Calculated properties

## lanthanum yttrium sulfide (La2Y3S4) [C2/m]
r²SCAN results
nearest-neighbour bond length d(Y–S): 2.73 Å
nearest-neighbour bond length d(La–S): 2.89 Å

## strontium europium molybdenum oxide (Sr2EuMoO6) [P2_1/c]
r²SCAN results
nearest-neighbour bond length d(Mo–O): 1.94 Å
nearest-neighbour bond length d(Eu–O): 2.34 Å
nearest-neighbour bond length d(Sr–O): 2.50 Å

## potassium cerium titanium sulfide (K3Ce2TiS6) [C2/m]
r2SCAN+rVV10 results
nearest-neighbour bond length d(Ti–S): 2.54 Å
nearest-neighbour bond length d(Ce–S): 2.83 Å
nearest-neighbour bond length d(K–S): 3.11 Å

## CaMg6Ga2 [P4/mmm]
r²SCAN results
shortest Ga–Ga distance: 2.45 Å
nearest-neighbour bond length d(Mg–Ga): 2.76 Å
shortest Mg–Mg distance: 3.15 Å
nearest-neighbour bond length d(Ca–Ga): 3.38 Å

## rubidium vanadium oxide (Rb2V4O9) [P4_2/m]
r2SCAN+U results
nearest-neighbour bond length d(V–O): 1.63 Å
nearest-neighbour bond length d(Rb–O): 3.05 Å

## PuTiI4 [C2/m]
r2SCAN+U+rVV10 results
nearest-neighbour bond length d(Ti–I): 2.97 Å
nearest-neighbour bond length d(Pu–I): 3.16 Å

## Sr2SnSbP [P2_1/m]
r2SCAN+rVV10 results
nearest-neighbour bond length d(Sn–P): 2.60 Å
nearest-neighbour bond length d(Sn–Sb): 2.88 Å
nearest-neighbour bond length d(Sr–P): 2.94 Å

## ZnGa3Al4 [Imm2]
r²SCAN results
nearest-neighbour bond length d(Zn–Al): 2.59 Å
nearest-neighbour bond length d(Zn–Ga): 2.59 Å
nearest-neighbour bond length d(Ga–Al): 2.65 Å